formula	method	remark	dissociation energy at 0 K [eV]
gas-phase dissociation ReO2(OMe)⁺ → ReO(OMe) + O⁺	ωB97M-V//ωB97X-D3(BJ)	not checked against measurements	11.38
gas-phase dissociation AlMe3(SMe2)⁺ → AlMe3⁺ + Me2S	ωB97M-V//ωB97X-D3(BJ)	not checked against measurements	1.64
anion dissociation (AlCl3(NH3)⁻ → AlCl2(NH3) + Cl⁻, gas phase)	ωB97M-V//ωB97X-D3(BJ)	not checked against measurements	2.09
unimolecular decomposition MoHF4⁻ → F + MoHF3⁻ in vacuum	ωB97M-V//ωB97X-D3(BJ)	not checked against measurements	5.51
gas-phase dissociation GaCl2(NEtMe)⁺ → GaCl(NEtMe)⁺ + Cl	ωB97M-V//ωB97X-D3(BJ)	not checked against measurements	3.01
dissociation of gas-phase IrH⁺ into Ir⁺ and H	ωB97M-V//ωB97X-D3(BJ)	not checked against measurements; includes a large, rough spin-orbit shift; a ground state's spin is unsure	3.08
dissociation of gas-phase OsO⁺ into Os⁺ and O	ωB97M-V//ωB97X-D3(BJ)	not checked against measurements; a ground state's spin is unsure	4.32
gas-phase dissociation MoMeCl5⁻ → MoCl5⁻ + CH3	ωB97M-V//ωB97X-D3(BJ)	not checked against measurements; far from the other functionals	0.42